1. Y6ScInN8 (yttrium scandium indium nitride) (C2/m, #12): DFT-LDA CBM effective mass 0.26 mₑ
2. ReSeO6 (P6/mmm, #191): DFT-LDA (remark: doubtful) density of electronic states g(E) within roughly 0.4 eV on either side of the Fermi level 0.200 states/eV per atom
3. NbReS2Se2 (P-6m2, #187), -2% uniaxial deformation along [1-100]: rev-vdW-DF2 calculated band gap 0.00 eV
4. Zn4AlVO8 (zinc aluminum vanadium oxide) (P2/m, #10): GGA-PBE shortest Al nearest-neighbour distance 1.919 angstrom, longest Al bond length in the first coordination shell 1.960 angstrom
5. Al2PAs (Cm): PET-OMat-S+D3(BJ) (machine-learned potential) compression modulus 81 GPa
6. ordered Ga0.75Al0.25Sb (Cc, #9): GGA-PBEsol ΔHf -0.12 eV per atom
7. Fe4Co8Ga3Si (R-3m): GGA-PBE maximum local spin moment 2.830 μB
8. InGaSSe (P-6m2, #187): DFT-LDA volume per atom 24.2 Å³/atom
9. Si (C2/m), +1.2% uniaxial strain along [100]: Tersoff (force field) strain energy per atom 0.987 meV/atom, uniaxial stress σ (positive in tension) 1.261 GPa
10. intermetallic FeCo2Ni (P4/mmm, #123), +1% equibiaxial strain in (100): GGA-PBE magnetic moment per atom 1.61 μB/atom
11. ZrSiC2 (P63mc): GGA-PBEsol volume per atom 13.1 Å³/atom
12. Ba2ZrTiO6 (Fm-3m), +0.5% uniaxial strain along [110]: rigid-ion Morse (force field) lowest Γ-point phonon frequency excluding acoustic modes (imaginary reported as negative) 119.5 1/cm
13. ordered Hf0.5Zr0.5N (P-3m1, #164): GGA-PBEsol volume per atom 11.6 Å³/atom
14. GaSc3AlN5 (gallium scandium aluminum nitride) (R3m, #160): MACE-MPA-0 (machine-learned potential) lowest Γ-point phonon frequency excluding acoustic modes (imaginary reported as negative) 95.52 1/cm
15. BaSrHf2O6 (barium strontium hafnium oxide) (Fm-3m, #225): MACE-MPA-0 (machine-learned potential) compression modulus 162 GPa
16. SnHgTeSe, sheet, -1.5% uniaxial strain in its plane, at right angles to a shortest lattice vector: GGA-PBE (remark: doubtful) work function φ 4.56 eV